With rev-vdW-DF2//r2SCAN+rVV10, we obtain for the reaction C4H7O2* → C4H7O* + O* at a full inhibitor layer of butanoic acid (bound by nPrCOOH → C4H7O2* + ½ H2; 5.6 per nm²) on bare TiN(100) (1.78 nm² cell) (remark: r2SCAN+rVV10 missed its lab check on layers' densities and losses) a barrier height of 2.39 eV.
With rev-vdW-DF2//r2SCAN+rVV10, we obtain for the reaction [C2H3O2]* + WF6 → F* + [C2H3O2]WF5* at a full inhibitor layer of acetic acid (bound by AcOH → C2H3O2* + ½ H2; 7.4 per nm²), less one molecule per cell, on clean W(110) (supercell area of 1.48 nm²) (remark: not checked against measurements; a higher saddle may lie on the way; an unconfirmed saddle; the adsorbed precursor is ionized, so this holds only at about one per cell) an activation barrier from the adsorbed state of 3.05 eV.
Calculations on the reaction O-H* + Hf(MeCp)2Me(OMe) → O-Hf(MeCp)2(OMe)* + CH4 (Hf(MeCp)2Me(OMe) = methoxo(methyl)bis(methylcyclopentadienyl)hafnium) on amorphous Si2N2O with 1.7 NH2, 3.4 OH and 3.4 NH per nm² (1.18 nm² cell) with optB88-vdW//r2SCAN+rVV10 (remark: r2SCAN+rVV10 missed its lab check on barriers; its edge-sharing tetrahedra may be unusually reactive; one patch of a glass that a learned potential made; the slab has a lower form) yield an activation barrier from the adsorbed state of 0.99 eV and a transition-state energy relative to the separated reactants of -0.39 eV.
Calculations on the reaction Ru(dmbd)(CO)3 → C9H9O3Ru* + H* (by C-H scission; Ru(dmbd)(CO)3 = tricarbonyl(2,3-dimethylbutadiene)ruthenium) on bare NiSi(010), in the setting Pnma, whose b is the shortest axis (1.13 nm² cell) with optB88-vdW//r2SCAN+rVV10 (remark: r2SCAN+rVV10 missed its lab check on barriers; a lower path may exist; a lower, reacted state exists; includes a rearrangement of the surface; the slab has a lower form) yield an activation barrier from the adsorbed state of 1.35 eV.
Calculations on the reaction Ru(dmbd)(CO)3 → Ru(dmbd)(CO)2* + CO (Ru(dmbd)(CO)3 = tricarbonyl(2,3-dimethylbutadiene)ruthenium) on a-Al2O3 with 7.2 F/nm² (supercell area of 1.11 nm²) with rev-vdW-DF2//r2SCAN+rVV10 (remark: r2SCAN+rVV10 missed its lab check on barriers; one patch of a glass that a learned potential made; the slab has a lower form) yield an activation barrier from the adsorbed state of 1.55 eV and a transition-state energy relative to the separated reactants of 0.47 eV.
Calculations on the reaction Mo(NtBu)2(NMe2)* + H2 → MoH(NtBu)2* + HNMe2 on amorphous MoO3 with 4.1 OH per nm² (a model of molybdenum's native oxide), carrying the product of O-H* + Mo(NtBu)2(NMe2)2 → O-Mo(NtBu)2(NMe2)* + HNMe2 (supercell area of 1.46 nm²) with HSE06-D3(BJ)//r2SCAN+rVV10 (remark: not checked against measurements; from a constrained structure, not a true saddle; one patch of a glass that a learned potential made) yield an activation barrier from the adsorbed state of 1.02 eV and a transition-state energy relative to the separated reactants of 0.90 eV.
Calculations on the reaction C5H14NSi* → CH2* + C4H12NSi* at a full inhibitor layer of (dimethylamino)trimethylsilane (bound by SiMe3(NMe2) → SiC5H14N* + ½ H2; 2.0 per nm²) on clean Rh(111) (supercell area of 0.99 nm²) with optB88-vdW//r2SCAN+rVV10 (remark: r2SCAN+rVV10 missed its lab check on layers' densities and losses; its electronic state is in doubt; r2SCAN+rVV10's magnetism here may be an artefact) yield a barrier height of 0.30 eV.
Calculations on the reaction O-H* + MoO2Cl2 → O-MoOCl2(OH)* on hydroxylated h-La2O3(0001) with 10.0 OH nm⁻² (supercell area of 1.20 nm²) with HSE06-D3(BJ)//r2SCAN+rVV10 (remark: r2SCAN+rVV10 missed its lab check on barriers; a higher saddle may lie on the way; includes a surface proton's move; other bonds change too; the saddle may be that of another motion; the slab has a lower form; the surface has many forms, and lower ones may exist) yield an activation barrier from the adsorbed state of 0.95 eV.
Calculations on the reaction Hf(NEtMe)4 → HfC12H32N4(H)* (in which the surface's O-H bond parts, with what it took from the surface in brackets; Hf(NEtMe)4 = tetrakis(ethylmethylamido)hafnium) on amorphous HfO2 with 6.7 OH per nm² (1.19 nm² cell) with ωB97M-V//r2SCAN+rVV10 (remark: r2SCAN+rVV10 missed its lab check on barriers; crowded by its periodic images; includes a rearrangement of the surface; one patch of a glass that a learned potential made) yield an activation barrier from the adsorbed state of 0.71 eV.
With optB88-vdW//r2SCAN+rVV10, we obtain for the reaction NiCp2 → NiC10H10* (in which the surface's Si-Si bond parts; NiCp2 = bis(cyclopentadienyl)nickel) on Si(100)-(2×1), with one H on each dimer atom (1.18 nm² cell) (remark: r2SCAN+rVV10 missed its lab check on barriers; a spin crossing wasn't calculated; its electronic state is in doubt) an activation barrier from the adsorbed state of 1.50 eV and a transition-state energy relative to the separated reactants of 0.85 eV.
Calculations on the reaction SiMe3(NMe2) → SiMe3* + NMe2* (SiMe3(NMe2) = (dimethylamino)trimethylsilane) on clean c-TaN(100), distorted (supercell area of 1.54 nm²) with rev-vdW-DF2//r2SCAN+rVV10 (remark: r2SCAN+rVV10 missed its lab check on barriers; a structure isn't fully relaxed; its electronic state is in doubt; the ideal slab's distortion is peculiar to this cell; the saddle may be that of another motion) yield an activation barrier from the adsorbed state of 0.43 eV and a transition-state energy relative to the separated reactants of -0.69 eV.
Calculations on the reaction Ru(dmbd)(CO)3 → Ru(dmbd)(CO)2* + CO* (Ru(dmbd)(CO)3 = tricarbonyl(2,3-dimethylbutadiene)ruthenium) on clean (100) surface of TiC (supercell area of 1.21 nm²) with r2SCAN+rVV10 (remark: this method missed its lab check on barriers) yield an activation barrier from the adsorbed state of 1.12 eV and a transition-state energy relative to the separated reactants of -1.00 eV.
With r2SCAN+rVV10, we obtain for the reaction Ru(acac)2(CO)2 → Ru(acac)2(CO)* + CO (Ru(acac)2(CO)2 = bis(acetylacetonato)dicarbonylruthenium) at a full inhibitor layer of acetic acid (bound by AcOH + OH* → C2H3O2* + H2O; 0.7 per nm²) on SiOCH, modeled as methylated amorphous SiO2 with 2.8 Si-CH3 and 1.4 OH per nm² (supercell area of 1.45 nm²) (remark: not checked against measurements; crowded by its periodic images; one patch of a glass that a learned potential made; the slab may have a lower form) an activation barrier from the adsorbed state of 2.25 eV.
With rev-vdW-DF2//r2SCAN+rVV10, we obtain for the reaction [C5H14NSi]* + Ru(dmpd)2 → dmpd* + [C5H14NSi]Ru(dmpd)* (Ru(dmpd)2 = bis(2,4-dimethylpentadienyl)ruthenium) at a full inhibitor layer of (dimethylamino)trimethylsilane (bound by SiMe3(NMe2) → SiC5H14N* + ½ H2; 1.9 per nm²) on clean Ru(0001) (supercell area of 1.57 nm²) (remark: not checked against measurements; from a constrained structure, not a true saddle) an activation barrier from the adsorbed state of 4.05 eV.
Calculations on the reaction Ru(acac)(CO)2* + H2 → RuH(CO)2* + Hacac on amorphous Ta2O5 with 4.7 OH per nm², carrying the product of O-H* + Ru(acac)2(CO)2 → O-Ru(acac)(CO)2* + Hacac (supercell area of 1.27 nm²) with HSE06-D3(BJ)//r2SCAN+rVV10 (remark: not checked against measurements; a lower path may exist; one patch of a glass that a learned potential made; the precursor's own reaction is doubtful; the reference surface relaxed to a lower form; the slab has a lower form) yield an activation barrier from the adsorbed state of 1.70 eV and a transition-state energy relative to the separated reactants of 1.59 eV.
With HSE06-D3(BJ)//r2SCAN+rVV10, we obtain for the reaction HfCp(NMe2)3 → Hf(C5H5)(NMe2)2* + NMe2* (HfCp(NMe2)3 = (cyclopentadienyl)tris(dimethylamido)hafnium) on wurtzite CoO(0001) with 5.7 bridging OH per nm² (a model of cobalt's native oxide) (1.40 nm² cell) (remark: r2SCAN+rVV10 missed its lab check on barriers; a lower path may exist; includes a rearrangement of the surface) an activation barrier from the adsorbed state of 0.53 eV.
With r2SCAN+rVV10, we obtain for the reaction [C4H10O3Si]H* + MoCl5 → [C4H10O3Si]MoCl4* + HCl at a full inhibitor layer of butyltrihydroxysilane (bound by Si(nBu)(OH)3 + NH2* → SiC4H11O3* + NH3; 3.4 per nm²) on a-Si3N4 with an areal density of 4.3 per nm² for NH2 and 4.3 per nm² for NH (supercell area of 1.16 nm²) (remark: not checked against measurements; from a constrained structure, not a true saddle; its edge-sharing tetrahedra may be unusually reactive; its electronic state is in doubt; one patch of a glass that a learned potential made; the slab has a lower form) an activation barrier from the adsorbed state of 0.86 eV.
Calculations on the reaction Mo(NMe2)3* + H2 → MoH(NMe2)2* + HNMe2 on Cu2O(100) with 5.6 bridging OH per nm² (a model of copper's native oxide), carrying the product of O-H* + Mo(NMe2)4 → O-Mo(NMe2)3* + HNMe2 (1.43 nm² cell) with rev-vdW-DF2//r2SCAN+rVV10 (remark: not checked against measurements; its electronic state is in doubt) yield an activation barrier from the adsorbed state of 1.06 eV and a transition-state energy relative to the separated reactants of 1.03 eV.
With rev-vdW-DF2//r2SCAN+rVV10, we obtain for the reaction Ir(MeCp)(chd) → Ir(MeCp)* + chd* (Ir(MeCp)(chd) = (1,3-cyclohexadiene)(methylcyclopentadienyl)iridium) on clean Cu(111) (supercell area of 0.88 nm²) (remark: r2SCAN+rVV10 missed its lab check on barriers) an activation barrier from the adsorbed state of 0.96 eV and a transition-state energy relative to the separated reactants of 0.29 eV.
With ωB97M-V//r2SCAN+rVV10, we obtain for the reaction O-H* + MoF6 → O-MoF5* + HF on hydroxylated rutile SnO2(110), with 4.7 terminal OH and 4.7 bridging OH per nm² (1.29 nm² cell) (remark: r2SCAN+rVV10 missed its lab check on barriers; a lower path may exist; a proton moves first, over the path's highest saddle; includes a surface proton's move; other bonds change too; sensitive to the slab's thickness) an activation barrier from the adsorbed state of 0.33 eV.
With r2SCAN+rVV10, we obtain for the reaction Ge-H* + MoO2Cl2 → Ge-(MoO2Cl2·H)* on Si0.5Ge0.5(100)-2×1 surface with one hydrogen atom bonded to each end of every dimer (supercell area of 1.22 nm²) (remark: this method missed its lab check on barriers; one random arrangement of the alloy) an activation barrier from the adsorbed state of 0.98 eV and a transition-state energy relative to the separated reactants of 0.51 eV.
With r2SCAN+rVV10, we obtain for the reaction O-H* + Ru(EtCp)2 → O-Ru(EtCp)* + EtCpH (Ru(EtCp)2 = bis(ethylcyclopentadienyl)ruthenium) at a full inhibitor layer of bis(dimethylamino)dimethylsilane (bound by SiMe2(NMe2)2 + H* → SiC4H12N* + C2H7N; 1.9 per nm²), less one molecule per cell, on disordered RuO2 layer on Ru(0001), with 3.8 OH per nm² (a model of ruthenium's native oxide) (supercell area of 1.57 nm²) (remark: not checked against measurements; its electronic state is in doubt; one patch of a glass that a learned potential made) an activation barrier from the adsorbed state of 1.49 eV.
With RPBE//r2SCAN+rVV10, we obtain for the reaction CH3O3S* → CH3O2S* + O* at a full inhibitor layer of methanesulfonic acid (bound by MeSO3H → CH3SO3* + ½ H2; 5.9 per nm²) on bare Mo(110) (1.54 nm² cell) (remark: r2SCAN+rVV10 missed its lab check on layers' densities and losses) a barrier height of 1.15 eV.
With HSE06-D3(BJ)//r2SCAN+rVV10, we obtain for the reaction Mo(cht)(CO)2* + H2 → MoH(CO)2(cht·H)* (and then MoC9H10O2 leaves to the gas) on AlN(0001), with NH2 on three in four of the top Al atoms and NH3 on the rest, carrying the product of Mo(cht)(CO)3 → Mo(cht)(CO)2* + CO (1.00 nm² cell) (remark: not checked against measurements; the polar slab has an unscreened field) an activation barrier from the adsorbed state of 1.56 eV, a transition-state energy relative to the separated reactants of 1.46 eV, a reaction energy to the adsorbed products, relative to the separated reactants of 0.13 eV, an overall energy change of reaction from isolated reactants to isolated products of 0.83 eV and a desorption energy of the gaseous by-product of 0.70 eV.
Calculations on the reaction Hf(MeCp)2Me(OMe) → Hf(MeCp)2Me* + OMe* (Hf(MeCp)2Me(OMe) = methoxo(methyl)bis(methylcyclopentadienyl)hafnium) on clean TiSi2(001) with the C54 structure (supercell area of 1.57 nm²) with RPBE//r2SCAN+rVV10 (remark: r2SCAN+rVV10 missed its lab check on barriers; a lower, reacted state exists; the saddle may be that of another motion; the slab has a lower form) yield an activation barrier from the adsorbed state of 0.50 eV.
Calculations on the reaction Ru(chd)(CO)2* + H2 → Ru(chd)(CO)2(H2) (which leaves the surface) on hydroxylated monoclinic ZrO2(-111), with 4.5 bridging OH per nm², carrying the product of Ru(chd)(CO)3 → Ru(chd)(CO)2* + CO (1.33 nm² cell) with optB88-vdW//r2SCAN+rVV10 (remark: not checked against measurements) yield an activation barrier from the adsorbed state of 0.75 eV, a transition-state energy relative to the separated reactants of 0.61 eV, a reaction energy to the adsorbed products, relative to the separated reactants of 0.24 eV, an overall energy change of reaction from isolated reactants to isolated products of 0.99 eV and a desorption energy of the gaseous by-product of 0.75 eV.